DFT results

compound & case & method & remark & E$_{t}$ − E$_{v}$ (+1/-1), 4H-SiC [eV] \\
\hline
C on Si's site with added F near the interface of nitrided SiO2 on the polar faces of 4H-SiC & 5.8 Å into the 4H-SiC from interface 1, the Si face, (0001), of 4H-SiC against nitrided SiO2 & TASK & one site in one model; the same calculation in HSE06 missed its lab check & 1.58 \\